According to r2SCAN+rVV10, SnS-structured monolayer SnTe (ε_zigzag = +2%, armchair axis fixed, relaxed from a polar configuration) (remark: not checked against measurements) has a valence band maximum relative to the vacuum above (at 0.80 of the way from Γ to X) of -4.418 eV and a conduction band minimum relative to the vacuum above (at 0.80 of the way from Γ to X) of -3.420 eV.